DFT-PBEsol run on rhombohedral TiCrCo2Sb2 [R3m] finished: volume per atom = 16 A^3/atom